When the Sb_Si defect in ordered MgSn0.5Si0.5N2 [I-4, #82] (under +3% of biaxial strain in the (001) plane, 1 in 4) is calculated with GGA-PBEsol, the substitution energy is 5.0 eV.
We ran GGA-PBE on the Cl_C defect in cubic tantalum carbide (1 in 16) (remark: doubtful) and found that its substitution energy is 3.0 eV.